polar orthorhombic (Pca21) Hf0.5Zr0.5O2 with Zn on 3.12% of the cation sites and compensating vacancies on 1.56% of the O sites, clamped to the polar phase's (111) plane at +2% biaxial strain, in its own lowest orientation, one quasi-random Zr16Hf15ZnO63 cell
functional: r²SCAN+rVV10
mean Bader charge of Zn: 1.36 e
mean Bader charge of Hf: 2.73 e
mean Bader charge of Zr: 2.69 e
mean Bader charge of O: -1.35 e

Br-passivated 2×1 Si(100) surface with each dimer atom capped by a single Br, one impact of a neutral 50 eV Ar atom, incident along the normal, on a line that passes 0.93 Å from Br 2.1 Å above the top and 0.70 Å from Si at the top, slab at 0 K, depths below the host's highest atom, negative above it
functional: r²SCAN molecular dynamics
remark: one trajectory, not a mean
kinetic energy of the slab (at 24.2 fs): 13.17 eV
kinetic energy of the slab (at 30.1 fs): 18.95 eV
kinetic energy of the slab (at 47.4 fs): 19.01 eV
kinetic energy of the slab (at 105.5 fs): 24.54 eV
kinetic energy of the slab (at 183.4 fs): 16.54 eV
kinetic energy of the slab (at 255.1 fs): 12.26 eV

rock salt MgO, manganese substituting for magnesium (Mn_Mg), charge 0, spin 5/2, about Oh symmetry
functional: HSE06
net spin on all the Mg atoms: 0.03 electrons
net spin on all the Mn atoms: 4.59 electrons
net spin on all the O atoms: 0.39 electrons

diffusion of the pair of substitutional Ti and a vacancy on Al sites in bulk CsCl-type RhAl
functional: PBEsol
remark: not checked against measurements
migration barrier: 2.84 eV

amorphous GeSe2, reaction Ge-Se + HBr → Ge-Br + H-Se of one molecule with one Ge-Se bond, at one 2.44 Å bond picked for a low product, with the attacked Ge bonded to 2 Se, and the leaving Se to 2 Ge at an angle of 94° to the bond
functional: r²SCAN+rVV10
remark: a learned potential made the glass
zero-point correction to the energy of the molecule beside the bond before it reacts (relative to the free gas and the empty glass): 0.02 eV
zero-point correction to the reaction energy (from the free gas and the empty glass): 0.06 eV

first transition state in the aqueous oxidation of the Si-Si bond of SiH(OH)2-SiH3 (a cluster model of silicon) by peracetic acid with HF, 3 further explicit waters, etchant at 1 mol/L, its parts already together, multistep oxidation; at this point: Si-O forms and H transfer
functional: B3LYP-D4/C-PCM
Si-Si distance (bond to the leaving group): 2.343 Å
magnitude of the imaginary frequency: 98 cm-1
Si-O distance (forming bond): 2.182 Å
angle between the forming bond and the bond to the leaving group: 84 degrees

ferroelectric LiNbO₃, cadmium substituting for lithium (Cd_Li)
functional: DD-RSH-CAM
remark: this method missed its lab check on levels
emission width at 300 K (hole capture at charge 0): 0.72 eV

surface reaction SiHCl₃* → SiHCl₂* + Cl* on silicon-terminated NiSi₂(111) precovered with 1.7 PF₃/nm², 1.15 nm² cell
functional: optB88-vdW//rev-vdW-DF2
remark: the same calculation in rev-vdW-DF2 missed its lab check on clean surfaces' barriers; DFT didn't follow the whole path; it binds differently on the clean surface
energy of the transition state less that on the clean surface, both relative to the gas: -0.13 eV

V on Nb's site in amorphous NbN, mean over sites
functional: RPBE on r²SCAN geometries
remark: not checked against measurements; a learned potential made the glass; sites were chosen for an easy hop of the host's atom
binding energy to a neighbouring Nb vacancy (positive if they attract): -0.07 eV
barrier to hop into a neighbouring Nb vacancy: 1.02 eV
activation energy of the vacancy hop relative to Nb's own (barrier difference less binding): -0.36 eV

carbon dangling bond (three silicon neighbors) with added oxygen near the interface between SiO₂ and the polar faces of 4H-SiC, 1.0 Å into the 4H-SiC from interface 2, the C face, (000-1), of 4H-SiC against SiO2
functional: HSE06
remark: one site in one model; the passivant also bonds to other atoms
net spin moment (charge state -1): 0.00 μB
length of the O atom's shortest bond, to C (charge state -1): 1.442 Å
intrinsic atomic orbital (IAO) charge of the O atom (charge state -1): -0.72 e

hafnon (HfSiO₄), silicon–yttrium complex (Si_Hf–Y_Hf), charge 0, spin 1/2, about Cs symmetry, nucleus: Hf with 8 O at 2.11 to 2.29 Å, 4.64 Å from the atom with the most spin
functional: r²SCAN on HSE06 geometries
remark: a lower, rearranged state exists; the isotropic part lacks core polarization
isotropic ¹⁷⁷Hf hyperfine coupling a: -1.39 MHz
axial ¹⁷⁷Hf hyperfine coupling b (A∥ = a + 2b): -0.04 MHz

AlH3(N(CH3)3) adsorbed on Al/Sc-terminated Al3Sc(111) precovered with 7.7 Br per nm², 1.16 nm² cell
functional: RPBE//rev-vdW-DF2
remark: the same calculation in rev-vdW-DF2 missed its lab check on clean surfaces; an adsorbed state may be short-lived; only a state on top of the layer, and a chemisorbed one may have been missed; it may split as it lands
adsorption energy (negative if bound): 0.15 eV

RhSi (Pnma), vacancy-assisted tungsten migration, on Rh's site, paired with a vacancy of Rh, axes b < a < c
functional: r2SCAN
remark: not checked against measurements
solute-vacancy binding energy (positive if they attract): 0.25 eV

the reaction Ru(CO)* → Ru* + CO* on Al-terminated RuAl(100) precovered with 16.7 O per nm², 1.07 nm² cell
functional: optB88-vdW//rev-vdW-DF2
remark: the same calculation in rev-vdW-DF2 missed its lab check on clean surfaces' barriers; the layer has a lower arrangement that the search missed; the surface itself rearranges; counts from the reactant's rearranged layer; the top may be too high, as its layer is in a higher form than the reactant's; only an estimate, as no saddle converged
energy of the transition state less that on the clean surface, both relative to the gas: 0.70 eV

amorphous SiO2 with 4.1 OH per nm², band of the bend of CH bonded to two C and Hf (mixed with the C-C stretch of CH bonded to two C and Hf; the 4th highest in wavenumber of 6 such; 2 modes per cell) at the reacting site before the step O-H* + (O)2Hf(C5H5)(NMe2)* → (O)3Hf(C5H5)* + HNMe2 (earlier: HfCp(NMe2)3 binds at O-H and loses NMe2 as HNMe2, then the grafted group loses NMe2 as HNMe2 to another O-H), 1.5 nm² cell
functional: PBEsol
remark: such values missed their lab check in r2SCAN+rVV10; one small patch, and a learned potential made the glass
harmonic wavenumber (intensity-weighted mean): 1004 cm-1

W substituting for Co at the (112)[11̄0] Σ3 symmetric tilt grain boundary in fluorite-type CoSi₂, one solute atom per 1.04 nm²
functional: RPBE
remark: not checked against measurements; the fracture surfaces are metastable; a lower, rearranged form isn't counted
Rice-Wang change in the work of separation per solute atom (negative if embrittling) (solute at its most stable site on either fracture surface): -0.44 eV